formula  case  theory  remark  log10 of the relative uptake rate on W(110) versus Si₃N₄ at 250 °C  log10 of the relative uptake rate on W(110) versus Si₃N₄ at 400 °C
pristine W(110) compared with an amorphous Si₃N₄ surface carrying 4.3 NH₂ and 4.3 NH groups per nm²  initial uptake of MoCl5 after the inhibitor isopropanol (100 Pa; a full layer wherever it stays), under 10 Pa of precursor  transition-state theory on rev-vdW-DF2//r2SCAN+rVV10 (no better than guessing on published processes)  this method missed its lab check on sticking probabilities; first steps on ideal surfaces, not a film's selectivity; one patch of a glass that a learned potential made; the slab has a lower form; this approach missed its lab check on selectivity; uptake on Si3N4 is rough; uptake on W(110) is rough  0.0  0.5